{"formula": "bare monoclinic HfO2(-111)", "case": "surface Hf atom (bonded to 6 O, and to N of the adsorbate; 0.9 Å below the adsorbate-free surface's top heavy atom; one of 3 alike) beside the adsorbed product of the step Ta(NMe2)5 → Ta(NMe2)4* + NMe2*, coverage 0.76 per nm²", "xc": "r2SCAN+rVV10", "remark": "the product may have lower forms", "smallest bond length d(Hf–O) [Å]": 2.04, "largest bonded Hf–O distance [Å]": 2.40, "surface–adsorbate Hf–N bond length [Å]": 2.33}
{"formula": "acetic acid adsorbed on α-cristobalite SiO2(101) with 4.9 NH2 per nm²", "case": "coverage 0.61 per nm², intact", "xc": "r2SCAN+rVV10", "remark": "not checked against measurements; the surface is metastable, as it has a lower form", "adsorption energy, defined as E(adsorbate/surface) − E(surface) − E(free adsorbate) [eV]": -0.79}